First-principles data

HSEsol predicts that the (101) Co1 Ge2 surface (I4/mcm) (t_film = 9.4 Å) has an electron work function of 4.73 eV.